Compound  Case  Method  Remark  Segregation energy from a substitutional site in bulk Cu (negative if bound) [eV]
Hf-doped Σ9 (221)[1-10] symmetric tilt grain boundary of fcc Cu  substitutional at the most open Cu site, one solute per 0.77 nm²  r2SCAN  this method missed its lab check  -0.59